IrSi (Pnma), (001) cleavage, MnP-type structure, axes b < a < c, with a stepped cut in a cell of 5.54 × 6.50 Å; DFT-r2SCAN (remark: not checked against measurements; r2SCAN probably overstates the clean faces' magnetism); relaxed work of separation W_sep for the lowest-energy structure found with r2SCAN (both surfaces combined) 4.31 J/m2
conversion of [Hf(OH)2(H2O)6]²⁺ to [Hf(C2H2O3)(H2O)6]²⁺ in water with uptake of one C2H4O3 and loss of 2 H2O, ligand, in any protonation state: glycolate; PBE0-D3(BJ)/SMD//B3LYP-D4 with 12 explicit outer waters (remark: not checked against measurements, and ωB97M-V/SMD's mean absolute error on binding constants is 2.5 log units); log K value for the reaction at 25 °C 8.1
diffusion of rhenium in bulk ruthenium; RPBE (remark: the same calculation in r2SCAN missed its lab check); overall diffusion activation energy (migration plus any defect formation) 4.95 eV
a-InGaZnO4 (6.9 OH/nm²), band of the symmetric C-H stretch of CH3 bonded to C (one mode per cell) at the reacting site after the step O-H* + ZnEt2 → O-ZnEt* + C2H6, 1.2 nm² cell; r2SCAN+rVV10 (remark: one small patch, and a learned potential made the glass; noisy force constants; the product may have lower forms); interatomic force constant along the bond axis, from the Cartesian Hessian 29.0 eV/Å²
decomposition of HCO* to CH* and O* on the Sc/Si-terminated (010) surface of ScSi indexed with c < a < b; RPBE//rev-vdW-DF2 (remark: not checked against measurements); surface reaction energy ΔE, each adsorbate in its own cell -1.01 eV
zircon-type HfSiO4, interstitial silver (Ag_i); DFT-r2SCAN (remark: the spin is unsure; a lower state may be missing); unpaired electron count at charge +3 0.0; unpaired electron count at charge +2 1; unpaired electron count at charge +1 0.0; unpaired electron count at charge -1 0.0; Ag site-projected magnetic moment inside the PAW augmentation sphere, defect charge +2 0.40 μB
a-InGaZnO (In:Ga:Zn = 5:1:6), O atom (bonded to 1 In and 3 Zn; 3.59 Å from the defect) at interstitial H (charge +1; as a hydroxyl; nearest metals In at 2.4 Å, Zn at 2.5 Å, In at 2.6 Å, In at 2.7 Å and In at 3.0 Å); DFT-r2SCAN (remark: such values missed their lab check; a learned potential made the glass); ¹⁷O quadrupole coupling C_Q (eQV_zz/h) -2.69 MHz; EFG tensor asymmetry 0.21
gaseous RuH(iPr-amd)(CO)2, name: dicarbonyl(N,N'-diisopropylacetamidinato)hydridoruthenium; binary-encounter-Bethe (BEB) theory on G0W0 levels//ωB97X-D3(BJ) (remark: not checked against measurements); maximum total ionisation cross section by electron impact 40.2 Å²; electron energy E_max at peak ionization cross section 76 eV